Crystal & Symmetry & System & Theory & Remark & Result \\
\hline
the reaction CHCH(O)CHC* → CCHCH(C)O* + H* on Ir(111) & - & - & r²SCAN+rVV10//rev-vdW-DF2 & the same calculation in rev-vdW-DF2 missed its lab check & Ea from the adsorbed reactant 0.52 eV \\
gas-phase reaction Ge(acac)2 → Ge(acac) + acac & - & acac: acetylacetonato & a collision-limit estimate on ωB97M-V//PBE0-D3(BJ) & not checked against measurements & upper-limit estimate of log10(k∞ / s⁻¹) at T = 200 °C -18.1; upper-limit estimate of log10(k∞ / s⁻¹) at T = 300 °C -11.3; upper-limit estimate of log10(k∞ / s⁻¹) at T = 400 °C -6.6 \\
hole-induced peroxide defect (self-trapped holes, net charge +2) in amorphous In-Ga-Zn oxide of atomic ratio In:Ga:Zn = 3:2:1 & - & on atoms within a few Å of an O site at the top of the valence band, originally bonded to Ga at 2.01 Å, In at 2.12 Å, In at 2.12 Å, Zn at 2.15 Å & HISS & a learned potential made the glass; not checked against measurements, and a related check on crystals missed; one site in one model & charge-state transition level (2+/0) under the CBM 2.17 eV; charge-state transition level (2+/0) referenced to the VBM 1.14 eV \\
ruthenium (Ru) & P6₃/mmc & interstitial bromine (Brᵢ) diffusion, fastest diffusion direction, in the (001) plane, p(HBr) = p(H₂) = 1 bar, assuming a dilute solution and no compound formation & r²SCAN + harmonic transition-state theory & not checked against measurements; the small cell strains the interstitial, raising its energy; the small cell strains the saddle, raising its energy & log10 permeability in atoms/(m·s) at 100 °C -127.8; log10 permeability in atoms/(m·s) at 400 °C -63.4; log10 permeability in atoms/(m·s) at 800 °C -33.5 \\
pristine wurtzite ZnO(101̄0) & - & surface O atom (bonded to 2 Zn, and to Hf of the adsorbate; 0.3 Å above the adsorbate-free surface's top heavy atom) beside the adsorbed product of the step Hf(NMe2)4 → Hf(NMe2)3* + NMe2*, θ = 0.75 nm⁻² & r²SCAN on r²SCAN+rVV10 geometries & the product may have lower forms & ground-state partial charge on O from Bader analysis -1.29 e; final-state partial charge on O from Bader analysis, including the charge of the core hole -0.81 e \\
thermal ALD of RuSi on Ru/Si-terminated CsCl-type RuSi(110) from Ru(chd)(CO)3, then SiHCl3, then H2 & - & doses: 10 Pa for 2 s then 100 Pa for 10 s then 100 Pa for 10 s, with 5 s purges, chd: 1,3-cyclohexadiene & a mean-field microkinetic model on optB88-vdW//rev-vdW-DF2 (worse than guessing on published processes) & this model missed its lab check; growth from the precursor alone may be false; the model has no sink for the precursor's carbon, so any that stays limits growth; some by-products' volatility is assumed; no growth of RuSi; that may be false, as this functional puts deposition too far uphill; not yet steady & net areal density of Ru atoms added per cycle at 100 °C 0.00 atoms/nm²; net areal density of Si atoms added per cycle at 100 °C 0.0062 atoms/nm² \\
the gas-phase dissociative electron attachment e⁻ + MoO(acac)2 → MoO(acac) + acac⁻ & - & acac: acetylacetonato & PBE0-D3(BJ)//ωB97X-D3(BJ) & not checked against measurements; a ground state's spin is unsure & thermodynamic threshold (T = 0 K) 1.45 eV \\
hydroxylated monoclinic HfO₂(1̄11) surface (2.3 terminal OH/nm², 2.3 bridging OH/nm²) & - & surface O atom (bonded to 2 H and Hf; donating an H bond to O; 0.4 Å above the adsorbate-free surface's top heavy atom) beside reacted acetic acid (split into C2H3O2 (on Hf) and H (on O)), θ = 0.76 nm⁻² & HSE06 ΔSCF on r²SCAN+rVV10 geometries & its lab check passed, but had no case like this; other products may be lower & O 1s XPS binding energy referred to the vacuum level of the surface before adsorption and calibrated to a single measured peak 538.49 eV; O 1s chemical shift referenced to the substrate's own O 1s line 3.29 eV \\
L12 NbZn3 & Pm-3m & - & optB88-vdW//rev-vdW-DF2 & not checked against measurements & enthalpy of formation at 298 K (harmonic approximation) -0.162 eV/atom \\
4-layer stack of H-MoTe2 in AbA CaC AbA BaB stacking & - & stacking written from the bottom layer up, anion sites capitalized & r²SCAN+rVV10 & - & interlayer distance between the facing atomic planes of layers 1 and 2 from the bottom 3.570 Å; interlayer distance between the facing atomic planes of layers 2 and 3 from the bottom 3.565 Å; interlayer distance between the facing atomic planes of layers 3 and 4 from the bottom 3.526 Å \\
O vacancy in amorphous In–Zn–O with a cation ratio In:Zn of 1:3 & - & number of atoms: 153, sample index: 5, Fermi level: CBM, reference: ½O₂ & DD-PBE0 & a learned potential made the glass; not checked against measurements & E_f at the most stable site (q = +2) 2.73 eV; E_f at the most stable site (q = 0) 2.12 eV \\
step c-[CH₂CH₂CH₂CHCHCH](ad) → chd(ad) + H(ad) on the (321) facet of Mo & - & chd: 1,3-cyclohexadiene & harmonic transition-state theory on r²SCAN+rVV10//rev-vdW-DF2 & the same calculation in rev-vdW-DF2 missed its lab check on barriers & base-10 logarithm of the forward reaction rate constant in s⁻¹ at 200 °C 10.0; base-10 logarithm of the forward reaction rate constant in s⁻¹ at 300 °C 10.6; base-10 logarithm of the forward reaction rate constant in s⁻¹ at 400 °C 11.0; common logarithm of the rate constant of the back reaction in s⁻¹ per site, at 300 °C and unit coverages 4.0 \\